DFT results

Co₄CuTa (F4̄3m)
functional: r2SCAN+rVV10
net magnetic moment μ: 0.92 μ_B/atom

CuPd₂V (P4/mmm)
functional: r2SCAN+rVV10
near-Fermi-level density of states (DOS, window half-width ≈ 0.2 eV): 0.825 states/eV per atom
average band velocity magnitude at EF: 3.651 10⁵ m/s

C5N4 (R3c)
functional: r2SCAN50
calculated smallest direct gap: 10.67 eV

Hf₄N (Pm3̄m), -1.5% [001] uniaxial strain
functional: DFT-r2SCAN
ρ_calc: 13.35 g/cm³
average nearest-neighbor distance ⟨dNN⟩: 2.423 Å
min. N–1NN distance: 2.216 Å
longest N–neighbour distance in the first coordination sphere: 2.260 Å
mean transverse strain ε_trans: 0.480 %

MgAu2Ga (P4/mmm)
functional: DFT-HSE06
min. optical phonon freq. at Γ (imag. as negative): 35.57 cm^-1

ZrVCN (R3m)
functional: DFT-PBEsol
calculated energy band gap: 0.00 eV

GaIn₂PSb₂ (P4̄m2), fixed In₂GaAsSb₂ cell
functional: DFT-PBEsol
remark: without LO-TO splitting
highest Γ-point phonon frequency: 282 cm^-1

BSi₂As (I4̄2d), under biaxial strain of +1% in the (100) plane
functional: SOGGA
min. optical phonon freq. at Γ (imag. as negative): 140.2 cm^-1

NiRhYLa (Amm2)
functional: DFT-PBEsol
ΔEf: -0.53 eV/atom

Al₇Ag (Pmmm)
functional: r2SCAN+SOC
average volume per atom: 16.2 Å³ per atom

NbAlO₄ (I4̄m2), initial space group I4̄m2
functional: SCAN+rVV10
directional harmonic mean hole mass ⟨1/mh*⟩⁻¹: 2.780 m0

LaBa₂AsO₆ (Fm3̄m)
functional: SOGGA
remark: without LO-TO splitting
highest Γ-point phonon frequency: 738 cm^-1

Mg4GeSe5 (I4/m), +0.5% biaxial strain in the (001) plane
functional: DFT-r2SCAN
min. optical phonon freq. at Γ (imag. as negative): -52.10 cm^-1
mean electronic dielectric constant ε∞: 9.587
zero-frequency electronic refractive index (directional average): 3.096

Zn₃Pd₂Sc₃ (P6̄2m)
functional: rev-vdW-DF2
near-Fermi-level density of states (DOS, window half-width ≈ 0.2 eV): 0.654 states/eV per atom

BeZnS2 (Pmn21)
functional: DFT-r2SCAN
lattice thermal conductivity (κxx + κyy + κzz)/3 at 300 K: 19.37 W/(m·K)
orientation-averaged phonon thermal conductivity at 300 K for isotopically pure material: 20.28 W/(m·K)

Hf₂La₂O₇ pyrochlore
functional: DFT-r2SCAN
static dielectric constant ε0: 26.9
observed: Hf2La2O7 (pyrochlore, Fd-3m): static permittivity 22 (298 K, approximate, 25 nm epitaxial film on Si(001), high frequency, C-V accumulation capacitance)